Crystal, Space group, System, Functional, Result
SnCaNa2O4, "C2/m, no. 12", (010) plane strained biaxially by +1.6%, PBEsol, energy relative to the unstrained structure 3.048 meV/atom; ⟨σ_∥⟩ (tension positive) 2.498 GPa
ordered Hf0.5Zr0.5O2, "Pmmn, no. 59", under uniaxial strain of -0.5% in the [100] direction, LDA, energy relative to the unstrained structure 0.253 meV/atom; uniaxial stress (tension positive) -1.348 GPa
Mo3NbS8, "Imm2, no. 44", under uniaxial strain of -0.8% in the [100] direction, PBE+D3(BJ), energy relative to the unstrained structure 0.833 meV/atom; uniaxial stress (tension positive) -1.691 GPa
CsCl-type RuTi, -, -, PBE, DOS within ~0.2 eV of E_F 0.273 states/eV per atom; mean magnitude of the group velocity on the Fermi surface 6.339 10⁵ m/s; modulus of rigidity (Hill average) 108.9 GPa; Young's modulus (Voigt–Reuss–Hill average) 279.6 GPa; elastic constant C11 415.2 GPa; elastic constant C12 115.1 GPa
ordered Si0.5Ge0.5, "C2/c, no. 15", under 1.5 GPa pressure, r2SCAN, hole effective mass (harmonic mean over directions) 0.164 m0
NaSb, "P4/mmm, no. 123", -, PBEsol, mean magnitude of the group velocity on the Fermi surface 11.21 10⁵ m/s
Sc2GeSiO7, "C2/m, no. 12", "C2/m-type order, 0% pairs of dissimilar atoms", PBEsol, mass per unit volume 3.820 g/cm3; nearest-neighbor distance averaged over all atoms 1.758 Å; cell length a 10.38 Å; unit cell dimension b 8.601 Å; c 6.519 Å; conventional unit-cell parameter β 115.3 °
CuRh, "Pmma, no. 51", under uniaxial strain of -2.4% in the [010] direction, PBEsol, net magnetic moment μ 0.31 μ_B/atom